Formula, Space group, Functional, Heat of formation [eV/atom]
ordered Mg0.25Zn0.75O, C2/m, hybrid DFT (HSE06), -1.8